Computed values

Ti8O2N3 (C2/m), (20-1) surface by r²SCAN -> surface energy σ 1.61 J/m^2
hexagonal LuPdIn (P-62m), (30-32) face by r²SCAN -> surface energy σ 1.23 J/m^2
monoclinic SbS2 (C2/m), (001) face by r²SCAN+rVV10 -> surface energy σ 0.21 J/m^2
orthorhombic VCr2C (Cmcm), (010) face, treated as non-magnetic by r²SCAN -> surface energy σ 2.96 J/m^2
Ti3B2 (P4/mbm), (310) surface by GGA-PBEsol -> surface energy σ 2.87 J/m^2
orthorhombic CsSmCdSe3 (Cmcm), (130) face by r²SCAN+rVV10 -> surface energy σ 0.43 J/m^2
triclinic Fe13Ge2 (P-1), (023) face by r²SCAN -> surface energy σ 2.17 J/m^2
luzonite-type InGa3P4 (P-43m), (331) surface by r²SCAN (remark: may be polar) -> surface energy σ 1.03 J/m^2
hexagonal Cs3Mo2Cl9 (P63/mmc), (0001) face by r²SCAN+U+rVV10 -> surface energy σ 0.18 J/m^2
Dy3Co3Cu (Cmcm), (010) surface by r²SCAN -> surface energy σ 1.55 J/m^2
rhombohedral ScGa3S6 (R3), (0001) face by r²SCAN -> surface energy σ 0.15 J/m^2
Y6GaTe2S3 (C2/m), (010) surface by r²SCAN+rVV10 -> surface energy σ 0.92 J/m^2
triclinic Pd13B2 (P-1), (012) face by RPBE -> surface energy σ 1.13 J/m^2
C14 YMg2 (P63/mmc), (11-21) surface by r²SCAN -> surface energy σ 1.03 J/m^2
HfCuGa (P63/mmc), (11-24) surface by r²SCAN -> surface energy σ 1.84 J/m^2
triclinic Sr2FeN2 (P-1), (1-10) face by r²SCAN (remark: may be polar) -> surface energy σ 0.84 J/m^2